Calculations on InAl2P2As in P3m1 with MVS yield a conduction-band effective mass of 0.41 mₑ. With DFT-PBEsol, we obtain for PuRu2Si2 in Fmmm (+3.6% biaxial strain in (001), no Poisson relaxation) (remark: not the ground state) a magnetization M of 0.00 μ_B/atom. With HSE06+D3, we obtain for C4F6 in R-3m (remark: without LO-TO splitting) a top zone-centre optical mode of 2443 cm^-1. With r2SCAN+SOC, we obtain for ordered Sn0.5Si0.5P in I-42d an E_form of 0.06 eV atom⁻¹. With SCAN, we obtain for Mn3Se4 in P6_3/m (non-spin-polarized) (remark: doubtful: it includes the strain energy of another functional's geometry) an energy difference ΔE with respect to the ferromagnetically initialised state of 1359 meV per Mn atom. Calculations on Pb4HgS5 in I4/mmm with DFT-r2SCAN yield an E_form of -0.54 eV atom⁻¹. With DFT-PBEsol, we obtain for WNi2 in I4/mmm (remark: without LO-TO splitting) a top zone-centre optical mode of 262 cm^-1. With WC, we obtain for Mn2Cu2N in P4/mmm a DOS within ~0.2 eV of EF of 0.665 states/eV per atom, a spin polarization near the Fermi level of -12.27 %, a highest spin moment of any atom of 3.521 Bohr magnetons, a MAE (positive for easy axis) of 0.069 meV per atom, a magnetocrystalline anisotropy energy density (positive for an easy axis) of 0.981 MJ/m³ and an orbital moment of the most magnetic element of 0.022 Bohr magnetons.